## AlF3 [Pm-3m], neutral Li interstitial, 32-atom cell, F-rich
SevenNet-l3i5 (machine-learned potential) results
defect formation energy: 0.05 eV

## tetragonal YCoGa5 [P4/mmm], neutral Y monovacancy, 28-atom cell, from the pure elements
r2SCAN results
defect formation energy: 3.12 eV

## monoclinic IrPtSi2 [P21/m], neutral Si on the Ir site, 32-atom cell, from the pure elements
PET-OMat-S (machine-learned potential) results
defect formation energy: 2.82 eV

## tetragonal RbInS2 [I4/mcm], neutral S monovacancy, 32-atom cell, from the pure elements
r2SCAN results
defect formation energy: 2.82 eV

## SnSi5 [P3m1], neutral Si vacancy (site 2 of 5), 24-atom cell, Sn-rich
PBEsol results
remark: doubtful
defect formation energy: 2.89 eV

## monoclinic Cd6S3Se2Te [Cm], neutral Cd monovacancy (site 5 of 6), 36-atom cell, from the pure elements
PET-OMat-S+D3(BJ) (machine-learned potential) results
defect formation energy: 2.96 eV

## tetragonal Ga2AlPAs2 [I-4m2], neutral Al monovacancy, 30-atom cell, from the pure elements
PET-OMAD-S (machine-learned potential) results
defect formation energy: 3.50 eV

## orthorhombic Pb2TiSnO6 [Amm2], neutral O monovacancy (next to 2 Ti), 30-atom cell, from the pure elements
PBE results
defect formation energy: 4.49 eV

## GeSi2N4 [Cc], neutral Ge-on-Si antisite (site 2 of 2), 28-atom cell, from the pure elements
PBEsol results
defect formation energy: 2.23 eV

## monoclinic Si4GeSn3 [P2], neutral Ge monovacancy, 32-atom cell, from the pure elements
PBEsol results
remark: doubtful: it includes the strain energy of another functional's geometry
defect formation energy: 1.56 eV

## MnBi2Se4 [P-1], neutral Mn-on-Bi antisite (6-fold site), 28-atom cell, from the pure elements
PBE results
remark: not the ground state; doubtful: it includes the strain energy of another functional's geometry
defect formation energy: -0.49 eV

## LiAsF6 [R-3], neutral F interstitial, 32-atom cell, from the pure elements
PBE results
remark: doubtful: it includes the strain energy of another functional's geometry
defect formation energy: 1.60 eV

## Si3GeO8 [Cmmm], neutral Ge-on-Si antisite (site 1 of 2), 24-atom cell, from the pure elements
revPBE results
remark: doubtful: it includes the strain energy of another functional's geometry
defect formation energy: 3.40 eV

## rhombohedral TiVO3 [R3c], neutral Ti on the vanadium site, 40-atom cell, from the pure elements
PBEsol results
remark: not the ground state; doubtful
defect formation energy: -1.73 eV

## tetragonal ScGe2NbO8 [I-4], neutral Ge monovacancy (site 1 of 2), 24-atom cell, from the pure elements
PBE results
remark: doubtful: it includes the strain energy of another functional's geometry
defect formation energy: 9.79 eV

## hexagonal Mg5Hg3 [P63/mcm], neutral Mg monovacancy (8-fold site), 32-atom cell, Hg-rich
PBE results
remark: doubtful
defect formation energy: 0.52 eV